First-principles data

We ran hybrid DFT (HSE06) on Al_{Zr} in monoclinic zirconium oxide in P2₁/c, No. 14 (charge +1, spin 1, about C1 symmetry, nucleus: O with 3 Zr at 2.03 to 2.21 Å, 2.73 Å from the atom with the most spin) (remark: a lower, rearranged state exists) and found that its ¹⁷O isotropic hyperfine coupling constant is -5.18 MHz, its anisotropic ¹⁷O hyperfine coupling constant b (A∥ = a + 2b) is -4.09 MHz, its C_Q(¹⁷O) is -1.20 MHz, its electric field gradient asymmetry parameter is 0.85, its atomic spin population (Voronoi partitioning) is 0.048 electrons and its s contribution to the site's PAW-sphere spin magnetisation is 0.002 electrons.
When V_{O}–V_{O} in disilicon dinitride oxide in Cmc2₁, No. 36 (charge +1, spin 1/2, about Cs symmetry, nucleus: O with 2 Si at 1.63 to 1.64 Å, 3.68 Å from the atom with the most spin, mean of 2 alike) is calculated with hybrid DFT (HSE06) (remark: this charge is never the stable one), the ¹⁷O isotropic hyperfine coupling constant is -3.13 MHz, the anisotropic ¹⁷O hyperfine coupling constant b (A∥ = a + 2b) is -0.43 MHz, the C_Q(¹⁷O) is -5.74 MHz, the electric field gradient asymmetry parameter is 0.06, the atomic spin population (Voronoi partitioning) is 0.003 electrons and the local p-channel spin population (PAW-sphere projection) is 0.002 electrons.